Formula	Space group	System	Method	Remark	Result
AlCo2Mn	P4/mmm	-	PBEsol+SOC	-	largest local magnetic moment (spin contribution) 2.816 μ_B; largest orbital moment magnitude on any atom 0.021 μ_B
YGaO3	Pm-3m	on the lattice of LaGaO3	BEEF-vdW	-	electron effective mass m* 0.56 m_e
Ru3LiC	Pm-3m	-	PBEsol	-	ρ 8.570 g/cm3; mean nearest-neighbor separation 2.148 angstrom; a-axis length 3.967 angstrom; mean distance between the ruthenium site and the 2 closest atoms 1.983 angstrom
GaInCu2O4	R-3m	-	PBEsol	doubtful	hole effective mass (harmonic mean over directions) 2.644 m_e